{"compound": "intermetallic LaCu₄In", "space_group": "F4̄3m", "method": "DFT-r2SCAN", "formation energy [eV per atom]": -0.2}
{"compound": "HfZrTa2Ge2", "space_group": "I4mm", "method": "BLYP", "remark": "doubtful: it includes the strain energy of another functional's geometry", "formation energy [eV per atom]": -0.5}
{"compound": "Sr₃Sc₂Li₂O₅Se₂", "space_group": "I4/mmm", "method": "DFT (LDA)", "remark": "doubtful: it includes the strain energy of another functional's geometry", "formation energy [eV per atom]": -2.9}
{"compound": "intermetallic MgLaSn", "space_group": "P4/nmm", "method": "DFT-HSE06", "remark": "doubtful: it includes the strain energy of another functional's geometry", "formation energy [eV per atom]": -0.7}
{"compound": "thallium vanadium bromide TlVBr₆", "space_group": "C2/m", "method": "DFT-r2SCAN", "formation energy [eV per atom]": -0.9}
{"compound": "intermetallic Pt₂CuAl", "space_group": "P4/mmm", "method": "DFT-PBEsol", "formation energy [eV per atom]": -0.7}
{"compound": "intermetallic WCo₂", "space_group": "Cmcm", "method": "DFT-PBEsol", "formation energy [eV per atom]": 0.0}
{"compound": "Ca2AgCuP2", "space_group": "P-6m2", "method": "DFT (LDA)", "formation energy [eV per atom]": -0.9}
{"compound": "Pb₂MgS₂Se", "space_group": "I4/mmm", "method": "DFT-PBEsol", "formation energy [eV per atom]": -0.8}
{"compound": "GaGeBi", "space_group": "R3̄m", "method": "DFT-HSE06", "formation energy [eV per atom]": 0.1}
{"compound": "tungsten aluminum carbide W₈Al₃C", "space_group": "P422", "method": "DFT-r2SCAN", "formation energy [eV per atom]": 0.3}
{"compound": "Ba2CuO2F2", "space_group": "I4/mmm", "method": "vdW-DF2", "formation energy [eV per atom]": -2.9}
{"compound": "Pr₂Ag₂ZnHgGa₄", "space_group": "C222", "method": "DFT-PBEsol", "formation energy [eV per atom]": -0.4}
{"compound": "hafnium zirconium oxide Hf₃ZrO", "space_group": "Pm3̄m", "method": "DFT-PBEsol", "formation energy [eV per atom]": -1.1}
{"compound": "Ag₂SnS₂Se", "space_group": "Cmc2₁", "method": "DFT-r2SCAN", "formation energy [eV per atom]": -0.3}
{"compound": "titanium gold tin carbide Ti₄AuSnC₂", "space_group": "P6̄m2", "method": "DFT-HSE06", "formation energy [eV per atom]": -0.8}